Calculated properties

PBEsol gives tetragonal MnPtFe₆ [P4/mmm] (remark: doubtful) a density of 10.79 g/cm³, a mean distance to the nearest neighbour of 2.462 Å, a lattice constant a of 3.549 Å, a lattice constant c of 7.148 Å and a mean distance from the Fe site to its 12 nearest neighbours of 2.516 Å. PBE+D3(BJ) predicts that hexagonal molybdenum sulfoselenide [P6̄m2] has a density of 6.195 g/cm³, a mean distance to the nearest neighbour of 2.454 Å, a lattice constant a of 3.211 Å, a lattice constant c of 24.85 Å and a mean distance from the Mo site to its 6 nearest neighbours of 2.464 Å. PBEsol predicts that orthorhombic ordered Mg₀.₅Cd₀.₅S₀.₅Se₀.₅ [Pmm2] has a density of 4.061 g/cm³, a mean distance to the nearest neighbour of 2.505 Å, a lattice constant a of 4.166 Å, a lattice constant b of 4.174 Å, a lattice constant c of 5.826 Å and a mean distance from the Mg site to its 4 nearest neighbours of 2.509 Å. r2SCAN predicts that cubic HfGe [F4̄3m] has a density of 7.502 g/cm³, a mean distance to the nearest neighbour of 2.623 Å, a lattice constant a of 6.058 Å and a mean distance from the Hf site to its 4 nearest neighbours of 2.623 Å.